DFT results

Al2GeMgN4 in I-42m, tetragonal was studied in the Wannier-Mott model (on r2SCAN's masses and permittivity) (remark: by the Wannier-Mott model), where its calculated excitonic binding energy entering the optical bandgap equals 0.16 eV.
Within the Wannier-Mott model (on r2SCAN's masses and permittivity), GeIn2Se in I-42d, tetragonal (remark: by the Wannier-Mott model) is found to have a calculated excitonic binding energy entering the optical bandgap of 0.00 eV.